Simulation summary

trigonal ordered In0.25Ga0.75Te0.375Se0.625 (space group #156), 0.5 GPa
functional: vdW-DF-cx
calculated band gap: 0.29 eV

orthorhombic HfSiO4 (space group #65)
functional: PW91
calculated band gap: 1.95 eV
measured: HfSiO4 (amorphous): band gap 6.0 eV

cubic TiO2 (space group #227)
functional: GW (G0W0@PBE)
calculated band gap: 5.45 eV
measured: TiO2 (anatase, I41/amd): band gap 3.2 eV

trigonal ZrHf2SSe5 (space group #156), -0.5% axial strain in the [0001] direction
functional: r²SCAN+rVV10
calculated band gap: 0.65 eV

monoclinic SrPSe3 (space group #14), -1.5% equibiaxial strain in (001)
functional: HSE06@PBE
calculated band gap: 3.09 eV

PbSi7C4Ge4 (space group P3m1)
functional: DFT-LDA
calculated band gap: 0.00 eV

monoclinic BiSbSe3 (space group #9), -2% equibiaxial strain in (100)
functional: HSE06@PBE
calculated band gap: 1.15 eV

orthorhombic ordered W0.5Mo0.5N (space group #25), under biaxial strain of +3% in the (001) plane, other dimensions fixed
functional: r2SCAN meta-GGA
calculated band gap: 0.00 eV